{"compound": "MgNiIn4(010)", "space_group": "Cmcm, #63", "system": "spin polarisation off", "method": "r²SCAN", "work function [eV]": 4.12}
{"compound": "La3Pt4In7", "space_group": "C2/m, #12", "method": "r2SCAN+rVV10", "bulk modulus [GPa]": 98}
{"compound": "LaP7", "space_group": "P2_1/c, #14", "system": "carbon atom occupying a phosphorus lattice site (C_{P})", "method": "r2SCAN, against HSE06's band edges", "defect's donor level, below the conduction-band bottom [eV]": 1.19, "defect's acceptor level, above the valence-band top [eV]": 0.66, "defect's deepest level, from the nearer band edge [eV]": 0.66, "peak of the defect's emission [eV]": 0.56, "defect's classical barrier to capture [eV]": 0.38}
{"compound": "Na12Cd7In", "space_group": "R-3, #148", "method": "r2SCAN+rVV10", "density [g/cm³]": 3.55, "energy above competing phases [meV/atom]": 38, "cohesive energy [eV/atom]": 1.33, "states at Fermi level [per eV per atom]": 0.38}
{"compound": "ordered Hg0.25Zn0.75Se", "space_group": "P-43m, #215", "method": "HSE", "calculated band gap [eV]": 1.61}
{"compound": "alpha-gallium oxyhydroxide", "method": "r²SCAN", "bulk modulus [GPa]": 141}
{"compound": "MgNb2Ru3", "space_group": "P-3m1", "method": "r²SCAN", "energy of formation [eV/atom]": -0.40}
{"compound": "Fe4Ta2O9", "space_group": "P-1, #2", "method": "r²SCAN", "net moment [μB/atom]": 0.80}